Simulation summary

| Crystal | System | Method | Remark | Stable charge with the Fermi level at the VBM of GaN [e] | Stable charge with the Fermi level at the CBM of GaN [e] |
|---|---|---|---|---|---|
| F_N defect near the interface of Si3N4 with the polar faces of GaN | interface 1 (Si3N4 on Ga-polar GaN(0001)), 3.2 Å into the GaN | r2SCAN | one site in one model; shallow levels aren't counted | 2 | 0.00 |
| V_Al near the interface of coherently strained Al0.25Ga0.75N on GaN(0001) | 6.1-Å depth in Al0.25Ga0.75N relative to interface 2, where Al0.25Ga0.75N meets the (000-1) N-face of GaN, 4 bonds to N | HISS | one site in one model; shallow levels aren't counted; the defect moves or rebonds away from this site; a broken-symmetry spin state | 4 | -3 |